{"compound": "TaLa₃O₇", "space_group": "Cmmm", "lab value": "TaLa3O7 (orthorhombic weberite, Cmcm): band gap = 4.6 eV", "method": "r2SCAN", "calculated min. direct gap (incl. SOC) [eV]": 4.19}